DFT results

1. H-containing amorphous SiOCN (11 at.% H, simulated as Si40O40N18C10H14), one NH3 molecule: transition-state theory on PBE0-D3(BJ) on r²SCAN+rVV10 geometries (remark: not checked against measurements; the glass is a bond-switching model; may hold only below about 10^1 Pa; uncertain by an order of magnitude or more; a real film may be far more permeable) decadic logarithm of the gas permeability coefficient in mol/(m s Pa), low-concentration limit, 25 °C, median of 5 model cells -23.6
2. low-density SiO2 glass, one Cl2 molecule: transition-state theory on r²SCAN on r²SCAN+rVV10 geometries (remark: not checked against measurements; the glass is a bond-switching model; may hold only below about 10^3 Pa; uncertain by an order of magnitude or more; a real film may be far more permeable) decadic logarithm of the gas permeability coefficient in mol/(m s Pa), low-concentration limit, 25 °C, median of 5 model cells -20.4
3. non-crystalline TiO2, one He atom, single-cell bottleneck, center-to-nearest-atom distance 1.77 Å in the pristine glass, closest approach 2.03 Å between He and O: transition-state theory on r²SCAN+rVV10 (remark: not checked against measurements; a learned potential made the glass; what the saddle joins is unconfirmed; the barrier is only a lower bound for its path; uncertain by an order of magnitude or more; a real film may be far more permeable) log₁₀[P/(mol m⁻¹ s⁻¹ Pa⁻¹)] (that cell, dilute gas, 25 °C) -35.6, log₁₀[P/(mol m⁻¹ s⁻¹ Pa⁻¹)] (that cell, dilute gas, 200 °C) -27.4, log₁₀[P/(mol m⁻¹ s⁻¹ Pa⁻¹)] (that cell, dilute gas, 400 °C) -23.3
4. Si32P4O74 model of phosphosilicate glass with one phosphorus atom per eight silicon atoms, one CO2 molecule: transition-state theory on PBE0-D3(BJ) on r²SCAN+rVV10 geometries (remark: not checked against measurements; the glass is a bond-switching model; may hold only below about 10^4 Pa; uncertain by an order of magnitude or more; a real film may be far more permeable; in some cells what the saddle joins is unconfirmed, or the barrier is only a lower bound for its path) decadic logarithm of the gas permeability coefficient in mol/(m s Pa), low-concentration limit, 25 °C, median of 5 model cells -29.9
5. methylated silica glass (SiCOH) with three Si atoms for every two methyl groups (simulation cell Si27C18O45H54), one Cl2 molecule: transition-state theory on rev-vdW-DF2 on r²SCAN+rVV10 geometries (remark: not checked against measurements; the glass is a bond-switching model; for the intact gas, which may also react with the glass; uncertain by an order of magnitude or more; a real film may be far more permeable; in some cells a lower path may be missing, or the top is approximate, as no saddle converged, or what the saddle joins is unconfirmed) decadic logarithm of the gas permeability coefficient in mol/(m s Pa), low-concentration limit, 200 °C, median of 5 model cells -20.5, decadic logarithm of the gas permeability coefficient in mol/(m s Pa), low-concentration limit, 400 °C, median of 5 model cells -19.0
6. hydrogenated amorphous silicon carbonitride (SiCN:H) with 21% H (modelled as Si46N32C26H28), one Ne atom, at one cell's bottleneck, in a ring of 6 Si, 3 C and 3 N atoms, centred 1.47 Å from the nearest atom of the undisturbed glass, closest contact Ne to H 1.87 Å: transition-state theory on r²SCAN+rVV10 (remark: not checked against measurements; the glass is a bond-switching model; uncertain by an order of magnitude or more; a real film may be far more permeable) log₁₀[P/(mol m⁻¹ s⁻¹ Pa⁻¹)] (that cell, dilute gas, 25 °C) -47.2, log₁₀[P/(mol m⁻¹ s⁻¹ Pa⁻¹)] (that cell, dilute gas, 200 °C) -35.0, log₁₀[P/(mol m⁻¹ s⁻¹ Pa⁻¹)] (that cell, dilute gas, 400 °C) -28.8
7. hydrogenated amorphous carbon (a-C:H) with 36% H (modelled as C96H54), one NO molecule: transition-state theory on r²SCAN on r²SCAN+rVV10 geometries (remark: not checked against measurements; the glass is a bond-switching model; the search can miss sites where the gas takes an electron or reacts; uncertain by an order of magnitude or more; a real film may be far more permeable; in some cells a lower path may be missing, or the barrier is only a lower bound for its path, or the gas reacts beyond the saddle) decadic logarithm of the gas permeability coefficient in mol/(m s Pa), low-concentration limit, 200 °C, median of 5 model cells -32.0, decadic logarithm of the gas permeability coefficient in mol/(m s Pa), low-concentration limit, 400 °C, median of 5 model cells -27.1
8. trigonally bonded (sp²) a-BN, one NH3 molecule: transition-state theory on r²SCAN+rVV10 (remark: not checked against measurements; the glass is a bond-switching model; may hold only below about 10^-11 Pa; for the intact gas, which may also react with the glass; uncertain by an order of magnitude or more; a real film may be far more permeable; in some cells a lower path may be missing, or the barrier is only a lower bound for its path, or one of the path's saddles is unconfirmed, so the barrier may be too low) decadic logarithm of the gas permeability coefficient in mol/(m s Pa), low-concentration limit, 25 °C, median of 5 model cells -58.4